First-principles data

| crystal | space group | case | method | remark | quadrupole interaction constant eQV_zz/h for zirconium-91 [MHz] |
|---|---|---|---|---|---|
| monoclinic ZrO2 | P21/c | La on Zr's site next to Ti on Zr's site, charge -2, spin 1/2, about C1 symmetry, nucleus: Zr with 7 O at 2.06 to 2.23 Å, 3.27 Å from the atom with the most spin | PBEsol on HSE06 geometries | not checked against measurements | -25.8 |
| HfZrO4 | Pc | Ga on Hf's site next to W on Hf's site, polar orthorhombic phase, Hf and Zr in alternate (001) planes, charge 0, spin 1/2, about C1 symmetry, nucleus: Zr with 7 O at 2.06 to 2.27 Å, 3.39 Å from the atom with the most spin | DD-PBE0 on HSE06 geometries | not checked against measurements | 30.8 |